Compound & Symmetry & Case & lab value & Theory & Result \\
\hline
CuTi6N4 & #166 & - & - & r2SCAN & incompressibility 202 GPa \\
Ga3AlP4 & #121 & Cu replacing Ga (CuGa) & - & r²SCAN, against HSE06's band edges & energy separation between the deepest defect level and the nearest band edge 1.07 eV \\
bismuth oxyselenide & #139 & (101) slab & Bi2O2Se (I4/mmm): ionisation energy = 5.1 eV (n-type, valence band level) & r²SCAN+rVV10 & ionization potential 4.7 eV \\
Mg3Cd2Te5 & #160 & - & - & DD-r²SCANH with spin-orbit coupling & DD-r2SCANH minimum direct gap minus fundamental gap 0.00 eV \\